When B$_2$Al$_4$N$_5$P (space group P3m1, No. 156) is calculated with HSE06 hybrid DFT, the formation energy is -0.76 eV per atom.
When Mo$_4$Nb$_2$TaTi (space group R$\bar{3}$m, No. 166) is calculated with PET-MAD-S 1.6 (machine-learned potential), the formation energy is -0.12 eV per atom.
We ran HSE06 hybrid DFT on TiHfB2 (space group Amm2) and found that its formation energy is -0.83 eV per atom.
When Al$_2$CaC$_2$ (space group P$\bar{3}$m1, No. 164) is calculated with r2SCAN meta-GGA, the formation energy is -0.40 eV per atom.
We ran DFT-LDA on ordered HgBr$_{0.75}$Cl$_{0.75}$I$_{0.5}$ (space group Fmm2, No. 42) and found that its formation energy is -0.72 eV per atom.
When CuBiS2 (space group R-3m) is calculated with DFT (PBEsol), the formation energy is -0.21 eV per atom. When CuBiS2 (Pnma) is measured, the formation enthalpy is -138.2 kJ/mol (298 K, EMF).
When ordered KBeP$_{0.5}$As$_{0.5}$ (space group P$\bar{6}$m2, No. 187) is calculated with r2SCAN meta-GGA, the formation energy is -0.54 eV per atom.
When Zn$_5$MgS$_2$Se$_2$Te$_2$ (space group C2, No. 5) is calculated with HSE06 hybrid DFT, the formation energy is -0.88 eV per atom.